First-principles data

| formula | symmetry | theory | volume [Å³ per atom] |
|---|---|---|---|
| KYP$_{2}$S$_{6}$ | P2$_{1}$ | DFT-r2SCAN | 24 |
| hafnium vanadium germanide (HfVGe) | I4/mmm | DFT-r2SCAN | 16 |